Calculated properties

1. freestanding (001)-oriented Hf₀.₅Zr₀.₅O₂ thin film 6 cation layers thick, cut from the ferroelectric orthorhombic Pca2_1 phase, polar axis c, Hf and Zr in alternate planes, 1×2 cell, with 2 × (OH⁻ added on the positive face and H⁺ added on the negative face), doped with 1 Ce for Hf per 53 Å² cell, dopants in the outermost cation layer at the polarization's negative face: PBEsol on r2SCAN+rVV10 geometries (remark: not checked against measurements; sensitive to the arrangement of H) change in vacuum-level offset upon doping (positive-polarization face minus negative-polarization face) -0.52 eV
2. a free-standing (0001) film of 7 cation layers cut from wurtzite (P63mc) AlN, 2×2 cell, with 3 × (OH⁻ added on the positive face and H⁺ added on the negative face), doped with 1 Sc for Al per 33 Å² cell, dopants in the outermost cation layer at the polarization's positive face: r2SCAN on r2SCAN+rVV10 geometries (remark: not checked against measurements; includes a lasting rearrangement of the host; sensitive to the arrangement of H) change in vacuum-level offset upon doping (positive-polarization face minus negative-polarization face) 0.05 eV
3. freestanding (111)-oriented ZrO₂ thin film 6 cation layers thick, cut from the ferroelectric orthorhombic Pca2_1 phase, c as the polar axis, (1×2) cell, adsorbates: 2 OH⁻ (positive face) and 2 H⁺ (negative face), defects per 92 Å² cell: 2 Al_Zr and 1 V_O, dopant site: outermost cation layer at the positive polar face: r2SCAN on r2SCAN+rVV10 geometries (remark: not checked against measurements; includes a lasting rearrangement of the host; sensitive to the arrangement of H) change in vacuum-level offset upon doping (positive-polarization face minus negative-polarization face) 0.07 eV
4. a free-standing (001) film of 6 cation layers cut from polar orthorhombic (Pca21) ZrO2, polar axis c, 1×2 cell, with 2 × (OH⁻ added on the positive face and H⁺ added on the negative face), doped with 2 Lu for Zr and 1 O vacancy per 53 Å² cell, dopants in the outermost cation layer at the polarization's negative face: PBEsol on r2SCAN+rVV10 geometries (remark: not checked against measurements; sensitive to the arrangement of H) change in vacuum-level offset upon doping (positive-polarization face minus negative-polarization face) -0.76 eV
5. freestanding (101)-oriented tetragonal Hf₀.₅Zr₀.₅O₂ (P42/nmc) thin film with a thickness of 6 cation layers, indexed on a 3.6 × 3.6 × 5.2 Å cell, Hf and Zr in alternate planes, 1×2 cell, bare, doped with 1 Si for Hf per 90 Å² cell, dopants in the middle layers: r2SCAN+rVV10 (remark: not checked against measurements; its sign can depend on which middle layer the dopants took) doping-induced shift in the vacuum-level offset (high-E_vac side minus low-E_vac side, as assigned before doping) -0.03 eV
6. unsupported 6-cation-layer Hf₀.₅Zr₀.₅O₂ (001) slab cleaved from the monoclinic P21/c phase, Hf and Zr on alternating planes, 2×1 lateral cell, bare faces, 2 Ga_Hf + 1 V_O in each 53 Å² cell, dopants at the film centre: r2SCAN+rVV10 (remark: not checked against measurements; the doped film is only metastable; its sign can depend on which middle layer the dopants took) doping-induced shift in the vacuum-level offset (high-E_vac side minus low-E_vac side, as assigned before doping) -0.24 eV
7. a free-standing (0001) film of 7 cation layers cut from wurtzite (P63mc) GaN, 2×2 cell, with 3 × (OH⁻ added on the positive face and H⁺ added on the negative face), doped with 1 Al for Ga per 35 Å² cell, dopants in the outermost cation layer at the polarization's negative face: r2SCAN on r2SCAN+rVV10 geometries (remark: not checked against measurements; sensitive to the arrangement of H) change in vacuum-level offset upon doping (positive-polarization face minus negative-polarization face) 0.10 eV
8. a free-standing (001) film of 6 cation layers cut from monoclinic (P21/c) Hf0.5Zr0.5O2, Hf and Zr in alternate planes, 2×1 cell, bare, doped with 1 Ti for Hf per 53 Å² cell, dopants in the middle layers: LDA on r2SCAN+rVV10 geometries (remark: not checked against measurements; its sign can depend on which middle layer the dopants took) doping-induced shift in the vacuum-level offset (high-E_vac side minus low-E_vac side, as assigned before doping) 0.05 eV
9. unsupported 6-cation-layer Hf₀.₅Zr₀.₅O₂ (001) slab cleaved from the monoclinic P21/c phase, Hf and Zr on alternating planes, 2×1 lateral cell, bare faces, 2 Sc_Hf + 1 V_O in each 53 Å² cell, dopants at the film centre: r2SCAN on r2SCAN+rVV10 geometries (remark: not checked against measurements; its sign can depend on which middle layer the dopants took) doping-induced shift in the vacuum-level offset (high-E_vac side minus low-E_vac side, as assigned before doping) -0.30 eV